Crystal  Case  Functional  Remark  Result
hexagonal wurtzite Al0.67Sc0.33N with a cation-site Mg fraction of 2.08% and an anion-site O fraction of 2.08%  unstressed, disorder represented by a single Al31Sc16MgN47O quasirandom cell  DFT (LDA)  the same calculation in r2SCAN+rVV10 missed its lab check  squared thickness-mode coupling factor k_t² 29.6 %
gas-phase reaction Si2Cl6 + H2O → Si(SiCl3)Cl2(OH) + HCl  -  CCSD(T)//PBE0-D3(BJ)  not checked against measurements; the barrier from the reactants' complex may be much higher  one-step barrier height in enthalpy at 298 K with respect to the free reactants 72.2 kJ/mol
4H-SiC(0001), with one F on each top Si atom  etch step (*C)3SiF + H(g) → Si-H-C, with the radical bridging the two atoms whose bond has parted (H• breaking the Si-C back bond, from the C side), 0.98 nm² cell  r²SCAN+rVV10  on the hexagonally stacked one of this polytype's two terraces  highest occupied level of the slab relative to the vacuum level before reaction -8.52 eV; slab conduction band minimum (CBM) including surface states, relative to vacuum, before reaction -5.75 eV; slab HOMO energy vs. vacuum after reaction, with any gas-phase product removed -6.67 eV; lowest unoccupied eigenvalue of the reacted slab, referenced to the vacuum level, with no gas-phase products present -5.80 eV
amorphous Al2O3 with a surface fluorine density of 7.2 nm⁻²  surface Al atom (bonded to F and 4 O, and to F of the adsorbate; 1.8 Å below the adsorbate-free surface's top heavy atom) beside intact adsorbed CHF3, surface coverage 0.90 nm⁻²  r²SCAN ΔSCF on r²SCAN+rVV10 geometries  its lab check passed, but had no case like this; one small patch, and a learned potential made the glass; the surface is metastable, as it has a lower form; its calibration, in a metal, may not carry over  Al 2p3/2 XPS binding energy referred to the vacuum level of the surface before adsorption and calibrated to a single measured peak 82.17 eV